DFT results

We ran HSE06 on the (001) facet of TaRh2 [Cmcm] (thickness t = 5.8 Å) and found that its electronic density of states near the Fermi level (within about 0.2 eV) is 0.556 states/eV per atom.

When Ti5Ni7 [P-3m1] is calculated with HSE06, the theoretical band gap E_g is 0.00 eV.

When an ultrathin sheet of BiSb3S3Te3 is calculated with MS0, the CBM depth below vacuum is 4.52 eV.

When a neutral aluminum vacancy in Zr8Al2C3N3 [P-3m1] (48-atom simulation cell, with respect to the elemental phases) is calculated with r2SCAN, the defect formation energy is 2.96 eV.

When an aluminum dopant on a tungsten site in 2H-tungsten(IV) telluride (1 of 8 replaced) is calculated with rVV10 (remark: doubtful: the moment doesn't fit the electron count, so bands are partly filled on this k-mesh), the net spin magnetisation per cell is 0.694 μ_B and the maximum atom-resolved spin moment is 0.127 μ_B.

We ran r2SCAN+rVV10 on Sr3CaO4 [Pm-3m] and found that its theoretical maximum gap around the Fermi energy is 3.774 eV and its theoretical E_gap (HOMO-LUMO) is 3.774 eV.

We ran PBEsol on a neutral tin vacancy in MgZn3Sn2O8 [C2/m] (supercell of 28 atoms) and found that its theoretical maximum gap around the Fermi energy is 1.291 eV and its theoretical E_gap (HOMO-LUMO) is 0.000 eV.

We ran HSE06 on a beryllium dopant on a palladium site (next to 2 Pd and 8 Ti) in Ti3Pd5 [P4/mmm] (doped with 20% beryllium) and found that its electronic density of states near the Fermi level (within about 0.4 eV) is 0.368 states/eV per atom.

We ran MACE-MPA-0 (machine-learned potential) on the (100) facet of PtNi4Cu4 [I4/mmm] (thickness t = 11.4 Å) and found that its γ_surf is 1.98 J m⁻².

When SrW2O6 [C2/m] is calculated with r2SCAN+rVV10, the theoretical E_gap (HOMO-LUMO) is 1.656 eV.

When MgSc5Ir4 [P4/mmm] is calculated with r2SCAN-L, the electronic density of states near the Fermi level (within about 0.2 eV) is 0.332 states/eV per atom.

When La5Ag3 [P4/mmm] is calculated with MACE-MPA-0 (machine-learned potential) (remark: without LO-TO splitting), the highest phonon wavenumber at q = 0 (without LO–TO splitting) is 91 cm^-1.

We ran evGW@r2SCAN on Mo substituting for Si in Ba3SiO5 [I4/mcm] (1 in 4) (remark: doubtful) and found that its theoretical maximum gap around the Fermi energy is 2.339 eV.

When a niobium dopant on a titanium site in TiNi2ZnAl4 [I4/mmm] (1 of 4 replaced) is calculated with HSE06, the substitutional energy is -0.33 eV.

We ran PBEsol on InCrBF6 [P1] and found that its formation enthalpy is -2.32 eV atom⁻¹.

When ScCoNiGe2 [I-4m2] is calculated with LDA, the magnetization M is 0.00 μB per atom.